Calculated properties

We ran r2SCAN on rhombohedral YHfPt6 (R-3m) and found that its rigidity modulus is 94 GPa and its Young's modulus of elasticity is 246 GPa. We ran r2SCAN on trigonal Ti9Ta3Pd2Au14C8 (P-3m1) and found that its rigidity modulus is 70 GPa and its Young's modulus of elasticity is 185 GPa. When Cu2ThTe3 (Cmcm) is calculated with r2SCAN+rVV10, the rigidity modulus is 29 GPa and the Young's modulus of elasticity is 76 GPa. When rhombohedral cadmium tin diphosphide (R3m) is calculated with r2SCAN+rVV10, the rigidity modulus is 25 GPa and the Young's modulus of elasticity is 66 GPa. We ran r2SCAN+rVV10 on rhombohedral Rb2Ti3InBi4 (R-3m) and found that its rigidity modulus is 9 GPa and its Young's modulus of elasticity is 25 GPa. We ran r2SCAN on orthorhombic Mn5Ga2B2 (Cmce) and found that its rigidity modulus is 78 GPa and its Young's modulus of elasticity is 193 GPa. When triclinic Zr15WO9N16 (P1) is calculated with r2SCAN, the rigidity modulus is 100 GPa and the Young's modulus of elasticity is 258 GPa. We ran r2SCAN on monoclinic LiRuO2 (C2/m) and found that its rigidity modulus is 56 GPa and its Young's modulus of elasticity is 146 GPa.